* Cp-covered Al/Rh-terminated RhAl(110), 1.01 nm² of surface per periodic cell: rev-vdW-DF2 (remark: not checked against measurements; at best metastable in rev-vdW-DF2; a forced packing, past saturation; lies above a mixture of thinner and denser layers in rev-vdW-DF2) adsorbate formation energy averaged over the layer, 4.9 nm⁻², with chemical potentials set by CH$_{4}$(g) and H$_{2}$(g) 6.01 eV
* oxygen vacancy near the a-Al$_{2}$O$_{3}$/a-In$_{3}$GaZn$_{2}$O$_{8}$ interface, site in the amorphous In$_{3}$GaZn$_{2}$O$_{8}$ film, 2.6 Å off interface 1, bonds to 3 indium and 1 zinc: r2SCAN meta-GGA (remark: one site in one model; the defect moves or rebonds away from this site; not converged with the cell's size; a lower structure may be missing; the same calculation in HSE06 missed its lab check) U_eff (q = +1) -0.15 eV
* aqueous [Fe(H2NSO3)(H2O)5]²⁺, octahedral, sextet, ligand bound by 1 sulfuryl O; ligand, in any protonation state: sulfamate: ωB97M-V/SMD//B3LYP-D4 with no outer waters energy of the highest occupied molecular orbital -11.251 eV, lowest unoccupied MO energy (orbital may be spatially diffuse) -2.447 eV, gas-to-solution transfer energy (continuum solvent model) -1008.4 kJ mol⁻¹, electric dipole moment μ (centre-of-mass origin) 23.61 D
* cubic Sc$_{4}$Rh$_{7}$Ge$_{6}$ in Im$\bar{3}$m, relaxed using the r2SCAN functional: LAK ballistic conductance per unit area across the (001) plane 0.345 ×10¹⁵ S/m², ballistic conductance per unit area across the (110) plane 0.360 ×10¹⁵ S/m², ballistic conductance per unit area across the (111) plane 0.364 ×10¹⁵ S/m²
* AlB2-type ScB$_{2}$, (0001) single crystal, in-plane transport perpendicular to [11$\bar{2}$0], fully diffuse surface scattering (p = 0): r2SCAN + a Boltzmann size-effect model (remark: not checked against measurements; its bulk resistivity comes from a calculation that missed its lab check) resistivity of a 5 nm wide square wire at 295 K 26.2 μΩ cm, resistivity of a 10 nm wide square wire at 295 K 17.3 μΩ cm, resistivity of a 20 nm wide square wire at 295 K 12.6 μΩ cm
* distorted, bare (100) slab of cubic TaN, F atom (bonded to Ta of the surface; F-surface Ta 1.91 Å; one of 3 alike) of reacted hexafluorobutadiene (split into C4F2 (on N and Ta) and 4 × F (on Ta)), at a coverage of 0.65/nm²: PBEsol ΔSCF on r2SCAN+rVV10 geometries (remark: not checked against measurements; the thin slab distorts; the surface is metastable, as it has a lower form; the slab is probably too thin, so it may be 0.4 eV off; other products may be lower) F 1s CLS w.r.t. C-bound F in C$_{4}$F$_{6}$(g) (heavy-neighbour distance 1.31 Å, adsorbate-free surface WF added) -7.10 eV
* V_O with added H near the a-SiO$_{2}$/a-InGaZnO$_{4}$ interface, 1.3 Å from interface 1 on the amorphous InGaZnO$_{4}$ side: HSE06 hybrid DFT (remark: one site in one model; the passivant doesn't stay bonded at the defect; includes a wider rearrangement of the stack; not checked against measurements) energy gain on capture of a free H atom (positive if bound) without change of the charge state +1 3.58 eV
* elementary step cyclo[C(CHCH$_{3}$)CHCHCHCH]* + O* -> cyclo[C(CHCH$_{2}$)CHCHCHCH]* + OH* on the Ru(0001) surface: RPBE//rev-vdW-DF2 (remark: not checked against measurements) reaction energy with each species adsorbed separately 0.49 eV
* copper (111) surface, bare before adsorption, with 13.7 × 10¹⁴ Cl atoms/cm² adsorbed, simulation cell with a 0.66 nm² cross-section parallel to the surface: r2SCAN+rVV10 (remark: a rebuilt layer, which a real surface needn't reach; from a provisional projection) average Cl-Cu ICOHP for added Cl bonded to 3 Cu (at least one of them more than 0.6 Å above the Cl) -1.37 eV, mean ICOBI per Cl–Cu bond for added Cl coordinated to 3 Cu and lying more than 0.6 Å below at least one of them 0.18
* SiOCH model surface of methylated a-SiO$_{2}$ (2.8 Si-CH$_{3}$/nm², 1.4 OH/nm²), MoO2Cl2 adsorbed on a full inhibitor layer of bis(dimethylamino)dimethylsilane (bound by SiMe2(NMe2)2 + H* → SiC4H12N* + C2H7N; 0.7 per nm²), cell footprint 1.45 nm²: r2SCAN+rVV10 (remark: not checked against measurements; one patch of a glass that a learned potential made; the slab may have a lower form) adsorption energy of the intact molecule, negative when bound -0.50 eV
* Ru self-diffusion along the coincidence interface of Ru(0001) with Ti(0001), 16:13 surface cells in registry, relative rotation 13.9°, titanium strained by 2.2% and 2.2%: RPBE (remark: the same calculation in r2SCAN missed its lab check; an idealized interface; metastable, as the host can rebuild around the defect) E$_{m}$(V_Ru) along [2$\bar{1}$$\bar{1}$0] 1.23 eV, E$_{m}$(V_Ru) along [01$\bar{1}$0] 1.23 eV, migration energy of the Ru self-interstitial atom (SIA) in the [2$\bar{1}$$\bar{1}$0] direction 0.61 eV, migration energy of the Ru self-interstitial atom (SIA) in the [01$\bar{1}$0] direction 0.61 eV
* gas-phase dissociation GaBr3(SMe2)⁻ (in loosely held pieces) → GaBr2(SMe2) + Br⁻: ωB97M-V//ωB97X-D3(BJ) (remark: not checked against measurements) 0 K dissociation energy 1.66 eV